At the hybrid DFT (HSE06) level, BaPtGa (P213, No. 198) (remark: doubtful: it includes the strain energy of another functional's geometry) shows a ΔE_f of -0.91 eV per atom.
According to DFT (PBEsol), VInGa3 (R-3m) has a ΔE_f of -0.02 eV per atom.
According to r2SCAN+D3(BJ), a sheet of InSb3STe5 (Cm) (1 layer) has a ΔE_f of -0.16 eV per atom.
At the WC level, hafnium disulfide (HfS2) (Fd-3m, No. 227) shows a ΔE_f of -1.60 eV per atom.
At the PET-OMAD-S (machine-learned potential) level, Ti2Te2P (R-3m) (remark: doubtful: it includes the strain energy of another functional's geometry) shows a ΔE_f of -0.96 eV per atom.
At the DFT (r2SCAN) level, ordered CdGeP0.5As1.5 (C2, No. 5) shows a ΔE_f of -0.15 eV per atom.
At the DFT (PBEsol) level, thallium nickelate (TlNiO3) (Pnma, No. 62) (remark: doubtful) shows a ΔE_f of -0.74 eV per atom.
At the PET-OMat-S (machine-learned potential) level, Mg3Zn8Al (R3m, No. 160) shows a ΔE_f of -0.07 eV per atom.